Simulation summary

Compound; Symmetry; System; Method; Result
MnNa2O2; C2/c; -; r2SCAN meta-GGA; magnetic moment 0.0 μB per atom
V3TaC4; Cmmm; -; PET-OMAD-S (machine-learned potential); "shear modulus (Hill average) 173.1 GPa; Young's modulus (Hill average) 432.2 GPa"
VPbY3O8; Cmcm; -; PBE+U; volume 15 Å³ per atom
PbZrSi2O8; Imm2; at 5 GPa; DFT (PBEsol); electron effective mass 0.29 electron masses
Mg2TiSiO6; R3; -; rigid-ion Morse (force field); bulk modulus 177 GPa
MoSSe; -; sheet, +1% biaxial strain in its plane; rSCAN; electron affinity 4.4 eV
MoTa; P4/nmm; -; EAM (force field); volume 17 Å³ per atom
Ti2ZrHfO8; C222; -1.5% biaxial strain in the (001) plane; DFT (PBEsol); volume 13 Å³ per atom